Computed values

chalcopyrite copper aluminum selenide, Ni incorporated on the Cu sublattice (Ni_{Cu}), substitution level 1/16 / HSE06 / a: 5.645 Å / c: 11.01 Å / mean dopant-site bond length (CN = 4): 2.440 Å / change in cell volume per atom: 0.012 %
NbSe2 [P63/mmc], N substituting for Se (site 1 of 2), 12.5% N / r2SCAN+D3(BJ) / a: 3.417 Å / c: 24.46 Å / mean dopant-site bond length (CN = 3): 2.069 Å / change in cell volume per atom: -5.217 %
tetragonal Ca₂BiF [P4/nmm, No. 129] / r2SCAN+D3(BJ)-ATM+SOC / cell volume per atom: 23.8 Å3/atom
Y2ZrO5 [C2/c], Cl substituting for O (site 3 of 3), 1 in 20 / HSE06 (remark: doubtful) / substitution energy: 4.34 eV